Formula & Symmetry & Method & E_f [eV/atom] \\
\hline
Pd2CoGe5Sb3 & P1, triclinic & r²SCAN & 0.03 \\
Ga2NiCa & Cmcm, orthorhombic & GGA-PBEsol & -0.53 \\
Zn2SrF6 & C2/m, monoclinic & DFT-LDA & -3.16 \\
Zn2HgS2Te & Imm2, orthorhombic & HSE & -0.62 \\